tricarbonyl(2,3-dimethylbutadiene)ruthenium adsorbed on amorphous Al2O3 with 7.2 OH per nm², coverage 0.90 per nm², intact by r2SCAN+rVV10 (remark: one small patch, and a learned potential made the glass; the surface is metastable, as it has a lower form) -> adsorption-induced deformation energy of the surface 0.10 eV, adsorbate deformation energy 0.06 eV, adsorbate-surface interaction energy relative to the deformed fragments -1.11 eV, nonlocal dispersion component of E_ads -0.53 eV
atomic N adsorbed on W(110), with half a layer of O in threefold hollows (2×1), adsorbate density 0.88 nm^-2 by r2SCAN+rVV10 (remark: a bond of the surface opens) -> adsorption-induced deformation energy of the surface 0.71 eV, adsorbate-surface interaction energy relative to the deformed fragments -6.92 eV, nonlocal dispersion component of E_ads -0.14 eV, zero-point energy change upon adsorption (ΔZPE) 0.10 eV, ω_max of the adsorbate (harmonic) 615 1/cm
HCl on clean Ni(100), molecular adsorption, coverage 1.04 nm⁻² by r2SCAN+rVV10 (remark: at best metastable, as a reacted form is lower in r2SCAN+rVV10) -> adsorption-induced deformation energy of the surface 0.07 eV, adsorbate deformation energy 0.01 eV, adsorbate-surface interaction energy relative to the deformed fragments -0.55 eV, nonlocal dispersion component of E_ads -0.17 eV, zero-point energy change upon adsorption (ΔZPE) 0.02 eV, ω_max of the adsorbate (harmonic) 2708 1/cm
SiH2(NMe2)2 adsorbed on bare Co(0001), coverage 1.19 per nm², intact by r2SCAN+rVV10 (remark: at best metastable, as a reacted form is lower in r2SCAN+rVV10) -> adsorption-induced deformation energy of the surface 0.17 eV, adsorbate deformation energy 1.75 eV, adsorbate-surface interaction energy relative to the deformed fragments -4.70 eV, nonlocal dispersion component of E_ads -0.77 eV
WCl5 on the fluorinated (001) surface of monoclinic HfO2 carrying 7.6 bridging F atoms per nm², molecular adsorption, coverage 0.95 nm⁻² by r2SCAN+rVV10 (remark: one of several forms of this termination; the surface is metastable, as it has a lower form) -> adsorption-induced deformation energy of the surface 2.05 eV, adsorbate deformation energy 2.24 eV, adsorbate-surface interaction energy relative to the deformed fragments -6.14 eV, nonlocal dispersion component of E_ads -0.66 eV, zero-point energy change upon adsorption (ΔZPE) 0.04 eV, ω_max of the adsorbate (harmonic) 406 1/cm
SiMe3Cl adsorbed on bare TiN(111), ending in Ti, coverage 1.08 per nm², intact by r2SCAN+rVV10 (remark: the slab's magnetism is unchecked; the slab's magnetism is probably much exaggerated; at best metastable, as a reacted form is lower in r2SCAN+rVV10) -> adsorption-induced deformation energy of the surface 0.03 eV, adsorbate deformation energy 0.24 eV, adsorbate-surface interaction energy relative to the deformed fragments -1.19 eV, nonlocal dispersion component of E_ads -0.43 eV
CF3 on the Si(100)-(2×1):H surface, one H on every dimer atom, molecular adsorption, coverage 0.85 nm⁻² by r2SCAN+rVV10 (remark: at best metastable, as a reacted form is lower in r2SCAN+rVV10; a bond of the surface opens) -> adsorption-induced deformation energy of the surface 2.44 eV, adsorbate deformation energy 0.24 eV, adsorbate-surface interaction energy relative to the deformed fragments -3.52 eV, nonlocal dispersion component of E_ads -0.18 eV, zero-point energy change upon adsorption (ΔZPE) 0.04 eV, ω_max of the adsorbate (harmonic) 1145 1/cm
CF3COOH adsorbate on a hydroxylated monoclinic ZrO2(-111) surface with a bridging OH coverage of 4.5 per nm², molecular adsorption, coverage 0.75 nm⁻² by r2SCAN+rVV10 (remark: at best metastable, as a reacted form is lower in r2SCAN+rVV10; a bond of the surface opens) -> adsorption-induced deformation energy of the surface 1.67 eV, adsorbate deformation energy 1.92 eV, adsorbate-surface interaction energy relative to the deformed fragments -5.16 eV, nonlocal dispersion component of E_ads -0.45 eV
O2 adsorbed on diamond(100)-(2×1), with one H on each dimer atom, coverage 0.99 per nm², intact by r2SCAN+rVV10 -> adsorption-induced deformation energy of the surface 0.00 eV, adsorbate deformation energy 0.00 eV, adsorbate-surface interaction energy relative to the deformed fragments -0.11 eV, nonlocal dispersion component of E_ads -0.08 eV, zero-point energy change upon adsorption (ΔZPE) 0.01 eV, ω_max of the adsorbate (harmonic) 1611 1/cm
octafluorocyclobutane adsorbed on hydroxylated anatase TiO2(001), with 4.7 terminal OH per nm², molecular adsorption, coverage 0.78 nm⁻² by r2SCAN+rVV10 (remark: the real surface's reconstruction is left out) -> adsorption-induced deformation energy of the surface 0.00 eV, adsorbate deformation energy 0.01 eV, adsorbate-surface interaction energy relative to the deformed fragments -0.49 eV, nonlocal dispersion component of E_ads -0.31 eV
Cr(CO)6 on clean Ir(111), molecular adsorption, coverage 0.98 nm⁻² by r2SCAN+rVV10 (remark: at best metastable, as a reacted form is lower in r2SCAN+rVV10) -> adsorption-induced deformation energy of the surface 0.00 eV, adsorbate deformation energy 0.02 eV, adsorbate-surface interaction energy relative to the deformed fragments -0.57 eV, nonlocal dispersion component of E_ads -0.48 eV
HF on clean Cu(100), molecular adsorption, coverage 0.99 nm⁻² by r2SCAN+rVV10 -> adsorption-induced deformation energy of the surface 0.01 eV, adsorbate deformation energy 0.01 eV, adsorbate-surface interaction energy relative to the deformed fragments -0.27 eV, nonlocal dispersion component of E_ads -0.08 eV, zero-point energy change upon adsorption (ΔZPE) 0.02 eV, ω_max of the adsorbate (harmonic) 3701 1/cm
(3-aminopropyl)triethoxysilane adsorbed on 4H-SiC(0001), with one OH on each top Si atom, molecular adsorption, coverage 0.56 nm⁻² by r2SCAN+rVV10 (remark: an idealized termination) -> adsorption-induced deformation energy of the surface 0.61 eV, adsorbate deformation energy 0.09 eV, adsorbate-surface interaction energy relative to the deformed fragments -1.94 eV, nonlocal dispersion component of E_ads -0.67 eV
BuSH adsorbed on amorphous SiO2 with 4.1 F per nm², coverage 0.69 per nm², intact by r2SCAN+rVV10 (remark: one small patch, and a learned potential made the glass; the surface is metastable, as it has a lower form) -> adsorption-induced deformation energy of the surface 0.03 eV, adsorbate deformation energy 0.05 eV, adsorbate-surface interaction energy relative to the deformed fragments -0.74 eV, nonlocal dispersion component of E_ads -0.47 eV
NH3 adsorbed on bare GaSb(110), coverage 0.63 per nm², intact by r2SCAN+rVV10 -> adsorption-induced deformation energy of the surface 0.15 eV, adsorbate deformation energy 0.01 eV, adsorbate-surface interaction energy relative to the deformed fragments -1.38 eV, nonlocal dispersion component of E_ads -0.13 eV, zero-point energy change upon adsorption (ΔZPE) 0.11 eV, ω_max of the adsorbate (harmonic) 3534 1/cm
SiH3(NEt2) adsorbed on bare Mo(110), molecular adsorption, coverage 0.89 nm⁻² by r2SCAN+rVV10 (remark: at best metastable, as a reacted form is lower in r2SCAN+rVV10) -> adsorption-induced deformation energy of the surface 0.18 eV, adsorbate deformation energy 2.17 eV, adsorbate-surface interaction energy relative to the deformed fragments -5.75 eV, nonlocal dispersion component of E_ads -0.69 eV